Calculated properties

r2SCAN meta-GGA predicts that a neutral H interstitial defect in SnPdBa in P213, cubic (24-atom simulation cell) has a largest displacement magnitude among host-lattice atoms of 0.220 Å.
r2SCAN meta-GGA gives a neutral Ar interstitial in Sr2NbO4 in I4/mmm (35-atom cell) a largest displacement magnitude among host-lattice atoms of 0.504 Å.
r2SCAN meta-GGA gives a neutral Ca interstitial in Ca2Cu3ZnGe4 in P-4m2 (30-atom cell) a largest displacement magnitude among host-lattice atoms of 1.246 Å.
r2SCAN meta-GGA predicts that a neutral Co vacancy defect in In3Co2 in P-3m1, trigonal (30-atom simulation cell) (remark: doubtful: the cells may differ in a second way, such as a distortion that only some of them made, so their differences needn't come from the stated change) has a largest displacement magnitude among host-lattice atoms of 0.150 Å.
r2SCAN meta-GGA gives a neutral N interstitial defect in NiRu2W in P4/mmm, tetragonal (32-atom simulation cell) a largest displacement magnitude among host-lattice atoms of 0.181 Å.
DFT (PBEsol) predicts that a neutral Si vacancy defect (site 1 of 3) in Si6C5Ge in P-4m2, tetragonal (48-atom simulation cell) has a largest displacement magnitude among host-lattice atoms of 1.933 Å.
r2SCAN meta-GGA predicts that a neutral H interstitial defect in La5Sb3Br in P63/mcm, hexagonal (36-atom simulation cell) has a largest displacement magnitude among host-lattice atoms of 0.214 Å.
r2SCAN meta-GGA predicts that a neutral Ca interstitial in Ca3MgIn12 in P4/mmm (32-atom cell) has a largest displacement magnitude among host-lattice atoms of 3.809 Å.
r2SCAN+D3(BJ) gives a neutral Cu interstitial defect in Hg2CdS2Se in C2, monoclinic (24-atom simulation cell) a largest displacement magnitude among host-lattice atoms of 0.628 Å.
r2SCAN meta-GGA gives a neutral O self-interstitial in ReIn6O12 in R-3, rhombohedral (38-atom simulation cell) a largest displacement magnitude among host-lattice atoms of 0.570 Å.
r2SCAN meta-GGA gives a neutral O interstitial in RuPt in P4/mmm (32-atom cell) a largest displacement magnitude among host-lattice atoms of 0.218 Å.
r2SCAN meta-GGA gives a neutral H interstitial defect in La2Ca4As3O2 in I4/mmm, tetragonal (44-atom simulation cell) a largest displacement magnitude among host-lattice atoms of 0.158 Å.
r2SCAN meta-GGA gives a neutral Li interstitial defect in GeSi11 in C222, orthorhombic (24-atom simulation cell) a largest displacement magnitude among host-lattice atoms of 0.074 Å.
rVV10 gives a neutral I interstitial in I in P2/c (32-atom cell) a largest displacement magnitude among host-lattice atoms of 1.423 Å.
r2SCAN meta-GGA gives a neutral B interstitial defect in Pd2CaP2 in P2/m, monoclinic (30-atom simulation cell) a largest displacement magnitude among host-lattice atoms of 1.050 Å.
r2SCAN+rVV10 gives a neutral W self-interstitial in VMo2WSe8 in P3m1, trigonal (36-atom simulation cell) a largest displacement magnitude among host-lattice atoms of 1.971 Å.